We ran Boltzmann transport with scattering in proportion to the density of states (r²SCAN's bands fitted to HSE06's, without spin-orbit coupling) on the thallium copper hafnium selenide TlCuHfSe₃ (Cmcm, orthorhombic) (temperature: 600, bands: hse06, doping: 19) and found that its Seebeck coefficient α at 600 K for 10¹⁹ cm⁻³ electron doping with relaxation time τ ∝ 1/DOS is -441 μV/K and its S (p = 10¹⁹ cm⁻³, T = 600 K, 1/τ ∝ DOS) is 349 μV/K.
We ran Boltzmann transport with scattering in proportion to the density of states (r²SCAN's bands fitted to HSE06's, with spin-orbit coupling) on the strontium lead selenide SrPb₄Se₅ (I4/m, tetragonal) (temperature: 600, bands: hse06, doping: 19) and found that its Seebeck coefficient α at 600 K for 10¹⁹ cm⁻³ electron doping with relaxation time τ ∝ 1/DOS is -306 μV/K and its S (p = 10¹⁹ cm⁻³, T = 600 K, 1/τ ∝ DOS) is 407 μV/K.
When the rubidium copper vanadium telluride RbCu₂VTe₄ (Ama2, orthorhombic) (temperature: 600, bands: hse06, doping: 19) is calculated with Boltzmann transport with scattering in proportion to the density of states (r²SCAN's bands fitted to HSE06's, with spin-orbit coupling), the Seebeck coefficient α at 600 K for 10¹⁹ cm⁻³ electron doping with relaxation time τ ∝ 1/DOS is -409 μV/K and the S (p = 10¹⁹ cm⁻³, T = 600 K, 1/τ ∝ DOS) is 342 μV/K.